{"compound": "Li4Sr4Bi3Sb", "space_group": "I4mm, #107", "system": "+1.5% [100] uniaxial strain", "method": "r2SCAN", "hole mass (harmonic mean over directions) [m_e]": 0.235, "energy relative to the unstrained cell [meV/atom]": 1.175, "uniaxial stress, positive in tension [GPa]": 0.848}
{"compound": "La2Pd2O7", "space_group": "Fd-3m", "method": "mTASK", "hole mass (harmonic mean over directions) [m_e]": 1.735}
{"compound": "Pb2ZrSnO6", "space_group": "Pmm2, #25", "method": "r2SCAN", "remark": "doubtful", "hole mass (harmonic mean over directions) [m_e]": 1.044}
{"compound": "In3GaSe3S", "space_group": "R3m, #160", "method": "rev-vdW-DF2", "remark": "doubtful: the gap is so narrow that the bands may be inverted", "hole mass (harmonic mean over directions) [m_e]": 0.096}
{"compound": "Hf2GeSiO8", "space_group": "P-4m2, #115", "system": "biaxially strained by +1% in the (001) plane", "method": "PBEsol", "hole mass (harmonic mean over directions) [m_e]": 2.967, "energy relative to the unstrained cell [meV/atom]": 1.948, "mean in-plane stress, positive in tension [GPa]": 2.885}
{"compound": "InLiO2", "space_group": "P63/mmc", "system": "on the lattice of YLiO2", "method": "AM05", "remark": "doubtful", "hole mass (harmonic mean over directions) [m_e]": 2.173}
{"compound": "LiAgAuTaTe4", "space_group": "P222, #16", "method": "PBEsol", "remark": "doubtful", "hole mass (harmonic mean over directions) [m_e]": 0.526}
{"compound": "CuFeBr2I2", "space_group": "P1, #1", "system": "+2% biaxial strain in (010), no Poisson relaxation", "method": "HSE06", "hole mass (harmonic mean over directions) [m_e]": 2.569, "largest spin moment on one atom [μB]": 3.934, "energy relative to the unstrained cell [meV/atom]": 1.385, "mean in-plane stress, positive in tension [GPa]": 0.278}
{"compound": "Ba3CaTe4", "space_group": "P4/mmm, #123", "method": "LDA", "hole mass (harmonic mean over directions) [m_e]": 0.328}
{"compound": "AlPb2NbO6", "space_group": "Amm2, #38", "method": "AM05", "hole mass (harmonic mean over directions) [m_e]": 0.488}
{"compound": "C7H4I2Se", "space_group": "P21/m, #11", "method": "PBEsol+D3(BJ)", "remark": "doubtful", "hole mass (harmonic mean over directions) [m_e]": 1.432}
{"compound": "C2HBr5", "space_group": "Pnma, #62", "system": "pressurized to 1.5 GPa", "method": "r2SCAN+rVV10+SOC", "hole mass (harmonic mean over directions) [m_e]": 2.169}
{"compound": "Sr2CaNAs", "space_group": "Imma, #74", "method": "BLYP+D3", "hole mass (harmonic mean over directions) [m_e]": 0.253}
{"compound": "Al2S3 (aluminum sulfide)", "space_group": "I41md, #109", "system": "at the lattice parameters of Al2Se3", "method": "mBJ+SOC", "remark": "doubtful", "hole mass (harmonic mean over directions) [m_e]": 4.199}
{"compound": "CsNa2As", "space_group": "R-3m, #166", "method": "r2SCAN", "hole mass (harmonic mean over directions) [m_e]": 0.331, "shear modulus (Hill average) [GPa]": 9.45, "Young's modulus (Hill average) [GPa]": 22.93, "elastic constant C11 [GPa]": 47.77, "elastic constant C12 [GPa]": 11.01}
{"compound": "W3CrO12", "space_group": "Cm, #8", "method": "PBEsol", "remark": "doubtful: the cells may differ in a second way, such as a distortion that only some of them made, so their differences needn't come from the stated change", "hole mass (harmonic mean over directions) [m_e]": 1.674}
{"compound": "Bi2Ge3O9", "space_group": "P63/m", "system": "-3.6% biaxial strain in the (11-20) plane", "method": "r2SCAN+D3(BJ)", "hole mass (harmonic mean over directions) [m_e]": 1.188, "energy relative to the unstrained cell [meV/atom]": 17.94, "mean in-plane stress, positive in tension [GPa]": -5.519}
{"compound": "LiAgGa2Se4", "space_group": "I-4", "method": "TASK", "hole mass (harmonic mean over directions) [m_e]": 0.654}
{"compound": "C34H20F4O2", "space_group": "P-1, #2", "system": "pressurized to 1.5 GPa", "method": "r2SCAN+rVV10", "remark": "doubtful", "hole mass (harmonic mean over directions) [m_e]": 1.499}
{"compound": "MgPbP2", "space_group": "I-42d, #122", "system": "+0.8% [001] uniaxial strain", "method": "GAM", "hole mass (harmonic mean over directions) [m_e]": 0.216, "median energy of the optical transitions [eV]": 2.835, "energy relative to the unstrained cell [meV/atom]": 0.237, "uniaxial stress, positive in tension [GPa]": 0.378}
{"compound": "CaGe4O9", "space_group": "C2", "method": "HSE06", "remark": "doubtful", "hole mass (harmonic mean over directions) [m_e]": 1.550}
{"compound": "CdPb4S5", "space_group": "I4/mmm, #139", "system": "-2% [100] uniaxial strain", "method": "r2SCAN", "hole mass (harmonic mean over directions) [m_e]": 0.248, "energy relative to the unstrained cell [meV/atom]": 2.150, "uniaxial stress, positive in tension [GPa]": -1.278}
{"compound": "MgZn3Hf4N8", "space_group": "C2, #5", "method": "revTPSS", "hole mass (harmonic mean over directions) [m_e]": 1.760}
{"compound": "HfSn3O8", "space_group": "C222, #21", "method": "LAK", "remark": "doubtful", "hole mass (harmonic mean over directions) [m_e]": 3.185}
{"compound": "MgCN2", "space_group": "R-3m", "system": "-0.5% biaxial strain in the (11-20) plane", "method": "mBJ", "hole mass (harmonic mean over directions) [m_e]": 1.337}
{"compound": "C4Cl6Ge2O4Ru", "space_group": "P21/c, #14", "system": "pressurized to 3 GPa", "method": "rVV10", "remark": "doubtful", "hole mass (harmonic mean over directions) [m_e]": 3.535}
{"compound": "NaCuMnSe2", "space_group": "Cm, #8", "method": "r2SCAN", "remark": "doubtful", "hole mass (harmonic mean over directions) [m_e]": 0.444}
{"compound": "Mo2VReS8", "space_group": "Imm2, #44", "system": "+2.4% biaxial strain in (010), no Poisson relaxation", "method": "optB88-vdW", "remark": "doubtful: the gap is so narrow that the bands may be inverted", "hole mass (harmonic mean over directions) [m_e]": 0.781}
{"compound": "4H-germanium carbide", "space_group": "P63mc, #186", "system": "-4.5% [0001] uniaxial strain", "method": "r2SCAN", "hole mass (harmonic mean over directions) [m_e]": 0.386, "energy relative to the unstrained cell [meV/atom]": 37.32, "uniaxial stress, positive in tension [GPa]": -22.74}
{"compound": "Ga2Se2Te", "space_group": "I41md", "method": "MS2", "hole mass (harmonic mean over directions) [m_e]": 0.473}
{"compound": "Al2ZrO5", "space_group": "Cmcm, #63", "method": "SCAN+rVV10", "hole mass (harmonic mean over directions) [m_e]": 1.169}
{"compound": "LiTiCoSn", "space_group": "F-43m, #216", "method": "optPBE-vdW", "hole mass (harmonic mean over directions) [m_e]": 1.390, "shear modulus (Hill average) [GPa]": 66.09, "Young's modulus (Hill average) [GPa]": 167.1, "elastic constant C11 [GPa]": 191.4, "elastic constant C12 [GPa]": 81.63}